Simulation summary

normal spinel magnesium aluminate, C on the Al site by DD-RSH-CAM (remark: a further charge may be stable; this method missed its lab check) -> lowest charge state that is stable -3 e
(111)-oriented germanium in which every top surface atom carries one H atom, etch step (*Ge)SiCl3 + HF(g) → *GeH + SiCl3F(g) (HF breaking the last Si-Ge back bond), 1.25 nm² surface cell by transition-state theory on HSE06-D3(BJ)//r2SCAN+rVV10 (remark: r2SCAN+rVV10 missed its lab check on barriers) -> log10 of the reaction rate per free site in s⁻¹ from the gas phase at 1 Torr and 25 °C -26.0, log10 of the reaction rate per free site in s⁻¹ from the gas phase at 1 Torr and 250 °C -13.7, log10 of the reaction rate per free site in s⁻¹ from the gas phase at 1 Torr and 600 °C -7.0, log10 of the rate constant in s⁻¹ for reaction from the adsorbed state at 25 °C -19.8, log10 of the rate constant in s⁻¹ for reaction from the adsorbed state at 250 °C -6.4
C dangling bond (three Si back bonds) near the interface of SiO2 with the polar faces of 4H-SiC, 0.8 Å into the 4H-SiC from interface 2, the C face, (000-1), of 4H-SiC against SiO2, total charge 0, reaction: C-H → bare C + H on a nearby anion by RPBE + transition-state theory with a kT/h prefactor (remark: one path at one site in one model; the products have a lower arrangement; the same calculation in HSE06 missed its lab check) -> log10(k_rev/s⁻¹) with zero-point energy correction at 125 °C 9.8, log10(k_rev/s⁻¹) with zero-point energy correction at 400 °C 11.3
diffusion of the interstitial C along the (103)[010] symmetric tilt grain boundary in C11b WSi2 by PBEsol (remark: not checked against measurements) -> diffusion barrier along [010] 2.23 eV, diffusion barrier along [-301] 2.92 eV, lowest-direction migration energy relative to bulk 1.31 eV, migration barrier in the easiest direction minus the bulk's, plus the segregation energy -1.32 eV
reaction Ir(hfac)(CO)2* → Ir(CO)2* + hfac* on Ir(111) precovered with 5.6 NH per nm², 1.61 nm² cell, hfac: hexafluoroacetylacetonate by harmonic transition-state theory on RPBE//rev-vdW-DF2 (remark: the layer rearranges into a lower form than its reference; the layer has a lower arrangement that the search missed; the barrier may be too high, as the path starts above the reactants' lowest state; counts from the reactant's rearranged layer; the top may be too high, as its layer is in a higher form than the reactant's; the search may have missed a lower arrangement of the layer; may be too fast, as any rise to the separated fragments isn't counted) -> log10 k_fwd (s⁻¹) at 200 °C -13.7, log10 k_fwd (s⁻¹) at 300 °C -9.2, log10 k_fwd (s⁻¹) at 400 °C -6.0
bromellite (beryllium oxide), Ta interstitial defect by G0W0@r2SCAN + r2SCAN relaxation energies (remark: a lower state may be missing; not converged with the cell's size; spin-orbit coupling matters here, and is left out; less sure for a partly filled d or f shell; an unsure finite-size correction; the host's gap may be too narrow; not checked against measurements) -> (-3/-2) CTL above the VBM 9.64 eV
2H-aluminum nitride, vacancy-Zn pair (V(N)–Zn(Al)), charge +1, spin 1/2, about Cs symmetry, nucleus: Zn with 3 N at 1.95 to 1.97 Å, part of the defect, 3.38 Å from the atom with the most spin by DD-PBE0 on HSE06 geometries -> ⁶⁷Zn electric quadrupole coupling e²qQ/h 60.7 MHz, site spin magnetisation (Voronoi-cell integration) 0.124 electrons
a shorted capacitor of wurtzite Al0.67Sc0.33N (0001) between Pt(111) electrodes, 8 cation planes thick, ordered alloy with zigzag chains of the rarer cation, fcc Pt strained to fit the film, abrupt single-domain model, polarized from bottom to top, with one added H atom in the top electrode, one per 55 Å², neutral cell, planes counted from the interface that the polarization points away from by r2SCAN+rVV10 (remark: not checked against measurements) -> cation–anion polar displacement along the film normal in cation plane 1 0.44 Å, cation–anion polar displacement along the film normal in cation plane 2 0.52 Å, cation–anion polar displacement along the film normal in cation plane 3 0.51 Å, cation–anion polar displacement along the film normal in cation plane 4 0.51 Å, cation–anion polar displacement along the film normal in cation plane 5 0.51 Å, cation–anion polar displacement along the film normal in cation plane 6 0.51 Å
Si-O scission of Si((CH2)3NH2)(OH)2-OSiH3 by H3PO4, aqueous phase, low-k or silane-monolayer cluster model, 3 extra explicit H2O, [etchant] = 1 M, associative pathway by ωB97M-V/C-PCM//B3LYP-D4 (remark: this method missed its lab check; the change with temperature is unreliable) -> log10 of the per-bond transition state theory rate in s⁻¹ at 80 °C in 1 M etchant 5.0, log10 of the per-bond transition state theory rate in s⁻¹ at 160 °C in 1 M etchant 5.7
oxygen vacancy (V_O) close to the interface between amorphous La2O3 and amorphous SiO2, at a depth of 2.9 Å in amorphous La2O3 from interface 2, 4-fold coordinated by La by HISS (remark: one site in one model; includes a wider rearrangement of the stack; the carrier is trapped on other atoms nearby; not converged with the cell's size; a lower structure may be missing; the same calculation in HSE06 missed its lab check) -> defect effective U parameter centered on charge state +1 0.56 eV
baddeleyite (zirconia), C interstitial defect, μ_tot(q = +4) = 0 μB, μ_tot(q = +3) = 1 μB, q = +3 in a metastable atomic configuration by DD-r2SCAN (remark: one charge is never the lowest (negative U); such values missed their lab check) -> emission FWHM at 0 K for electron capture in charge state +4 0.49 eV
amorphous In-Ga oxide (In:Ga = 1:5), 60 Ga atoms, defect-free, quenched sample 8 by r2SCAN (remark: not checked against measurements; a learned potential made the glass) -> mean initial-state 1s binding energy of the 34 Ga atoms bound to 4 O minus that of all Ga atoms 0.02 eV, mean initial-state 1s binding energy of the 23 Ga atoms bound to 5 O minus that of all Ga atoms 0.00 eV, mean initial-state 1s binding energy of the 3 Ga atoms bound to 6 O minus that of all Ga atoms -0.17 eV